(100)-oriented MgSiO3 surface (space group C2/m, no. 12), slab thickness = 20.7 Å | MACE-MPA-0 (machine-learned potential) | surface formation energy: 0.86 J/m^2
NbZrO4 (space group P-4m2, no. 115) | DFT-LDA (remark: doubtful) | DOS near EF (about ±0.4 eV): 0.504 states/eV per atom
NiPb3P4 (space group I-42m), (100) surface, 8.9 Å film | r2SCAN meta-GGA | DOS near EF (about ±0.2 eV): 0.400 states/eV per atom
AlGaPAs (space group Cm) | SevenNet-0 (machine-learned potential) | enthalpy of formation: -0.48 eV per atom